Simulation summary

I6PbSn in R3, -2.4% strain along [11-20], no Poisson relaxation / MACE-MPA-0+D3(BJ) (machine-learned potential) / energy relative to the unstrained cell: 1.473 meV/atom / uniaxial stress, positive in tension: -0.488 GPa